First-principles data

Within r2SCAN, CuAu2Al2 [Pmmn] is found to have a minimum Au–Al interatomic distance of 2.54 Å and a minimum Cu–Au interatomic distance of 2.62 Å. Rb₃NaCr₂Br₉ [P3̄m1] was studied in r²SCAN+U+rVV10, where its minimum Cr–Br interatomic distance equals 2.52 Å, its minimum Na–Br interatomic distance equals 2.80 Å and its minimum Rb–Br interatomic distance equals 3.70 Å. Within r2SCAN, CaMg4Cu2 [P42/mnm] is found to have a minimum Mg–Cu interatomic distance of 2.70 Å and a minimum Ca–Cu interatomic distance of 3.24 Å. Within r²SCAN+rVV10, SrSbAs [Cmm2] is found to have a nearest-neighbour spacing d(As–As) of 2.53 Å, a nearest-neighbour spacing d(Sb–Sb) of 2.90 Å and a minimum Sr–As interatomic distance of 3.29 Å. PtAg₆Au₁₂ [R3̄] was studied in r2SCAN, where its nearest-neighbour spacing d(Au–Au) equals 2.86 Å, its minimum Pt–Au interatomic distance equals 2.86 Å and its nearest-neighbour spacing d(Ag–Ag) equals 2.88 Å. Within r²SCAN+rVV10, C₁₀H₈O₂ [P2₁] is found to have a minimum C–H interatomic distance of 1.08 Å, a minimum C–O interatomic distance of 1.21 Å and a nearest-neighbour spacing d(C–C) of 1.35 Å. Within r2SCAN, Sr₂OsO₅ [Pnma] is found to have a minimum Os–O interatomic distance of 1.84 Å and a minimum Sr–O interatomic distance of 2.45 Å. Tl₂BaThSe₄ [P2/m] was studied in r²SCAN+rVV10, where its minimum Th–Se interatomic distance equals 2.87 Å, its minimum Ba–Se interatomic distance equals 3.20 Å and its minimum Tl–Se interatomic distance equals 3.23 Å.